Formula & Symmetry & System & Functional & Remark & Result \\
\hline
monoclinic ZrO2 & P21/c & La on Zr's site next to La on Zr's site, charge -1, spin 1/2, about C1 symmetry, nucleus: Zr with 7 O at 2.05 to 2.27 Å, 2.18 Å from the atom with the most spin & PBEsol on HSE06 geometries & this charge is never the stable one & quadrupole coupling eQVzz/h of ⁹¹Zr 24.2 MHz; net spin on the atom (in its Voronoi cell) -0.012 electrons \\
ordered Hf₀.₅Zr₀.₅O₂ & Pc & substitutional Cr impurity at the Hf site, polar orthorhombic phase, Hf and Zr in alternate (001) planes, charge -2, spin 2, about C1 symmetry, nucleus: Zr with 7 O at 2.05 to 2.24 Å, 3.39 Å from the atom with the most spin & HSE06 & not checked against measurements & quadrupole coupling eQVzz/h of ⁹¹Zr -20.6 MHz; field-gradient asymmetry η 0.30 \\
zircon (ZrSiO₄) & - & substitutional La impurity at the Zr site paired with a substitutional La impurity at the Zr site, charge -1, spin 1/2, about Cs symmetry, nucleus: Zr with 8 O at 2.08 to 2.32 Å, 4.53 Å from the atom with the most spin & r²SCAN on HSE06 geometries & - & quadrupole coupling eQVzz/h of ⁹¹Zr -22.5 MHz; net spin on the atom (in its Voronoi cell) -0.005 electrons \\
monoclinic HfO₂ & P2₁/c & substitutional Zr impurity at the Hf site paired with a substitutional N impurity at the O site, charge +2, spin 1/2, on the O site with 3 Hf at a mean 2.08 Å, about C1 symmetry, nucleus: Zr with 6 O at 2.04 to 2.28 Å and 1 N at 2.15 Å, part of the defect, 2.15 Å from the atom with the most spin & PBEsol on HSE06 geometries & - & quadrupole coupling eQVzz/h of ⁹¹Zr 44.1 MHz; net spin on the atom (in its Voronoi cell) -0.004 electrons \\